rhombohedral NaScAg₂Cl₆ (space group R3) / HSE06 / atomic volume 25 Å³ per atom
tetragonal Al₄SnSb₂Te (space group I4̄2m) / PBEsol0+SOC / atomic volume 29 Å³ per atom
cubic Sr₂H₃F (space group Pn3̄m) / DSH / calculated Eg 4.3 eV
rhombohedral Mg₂Cd₃S₄Se (space group R3m) / PET-OMAD-S (machine-learned potential) / atomic volume 25 Å³ per atom